First-principles data

SnGeTeSe glass (atomic ratio Sn:Ge:Te:Se = 15:35:35:15) by r2SCAN+rVV10 (remark: a learned potential made the glass; this method failed its lab check; its conductivities tend to be low) => thermal conductivity at room temperature from Allen-Feldman theory 0.180 W/(m K), thermal diffusivity (300 K) 0.134 mm²/s
glassy WTiAl (atomic ratio W:Ti:Al = 63:19:18) by DFT (r2SCAN) (remark: a learned potential made the glass; some cells are partly ordered; this method failed its lab check) => κe + κL at 100 K 1.87 W/(m K), κe + κL at 150 K 2.66 W/(m K), κe + κL at 200 K 3.42 W/(m K), κe + κL at 250 K 4.17 W/(m K), κe + κL at 400 K 6.42 W/(m K), κe + κL at 500 K 7.95 W/(m K)
GeTeSe glass (atomic ratio Ge:Te:Se = 5:89:6) by r2SCAN+rVV10 (remark: a learned potential made the glass) => harmonic specific heat at 500 K 0.203 J/(g K), harmonic specific heat at 600 K 0.203 J/(g K)
GeSiSe glass (atomic ratio Ge:Si:Se = 22:5:73) by a learned potential => mass density (ρ) 3.742 g/cc, number density n 30.035 atoms/nm³, mean coordination number 2.542
In–Si–O glass (28.6 at.% In, 9.5 at.% Si and 61.9 at.% O) by r2SCAN+rVV10 (remark: a learned potential made the glass; this method failed its lab check; its conductivities tend to be low) => Allen–Feldman κ at 600 K 0.744 W/(m K)
Bi–Al–Te–O glass (17.9 at.% Bi, 15.6 at.% Al, 5.4 at.% Te and 61.1 at.% O) by r2SCAN+rVV10 (remark: a learned potential made the glass; this method failed its lab check; its conductivities tend to be low) => Allen–Feldman κ at 100 K 0.279 W/(m K), Allen–Feldman κ at 150 K 0.381 W/(m K), Allen–Feldman κ at 200 K 0.455 W/(m K), Allen–Feldman κ at 250 K 0.508 W/(m K), Allen–Feldman κ at 400 K 0.592 W/(m K), Allen–Feldman κ at 500 K 0.618 W/(m K)
amorphous Si78H22 at 2.140 g/cm³ by r2SCAN+rVV10 (remark: a learned potential made the glass) => Cahill-Pohl lower limit to the thermal conductivity at room temperature 1.1 W/(m K), high-temperature amorphous limit of thermal conductivity (Cahill–Pohl) 1.3 W/(m K), longitudinal wave velocity 7.14 km/s, transverse elastic wave velocity 4.09 km/s
amorphous Zn64Sn31Ga5 oxide by r2SCAN+rVV10 (remark: a learned potential made the glass; this method failed its lab check; its conductivities tend to be low) => thermal conductivity at room temperature from Allen-Feldman theory 0.824 W/(m K), thermal diffusivity (300 K) 0.306 mm²/s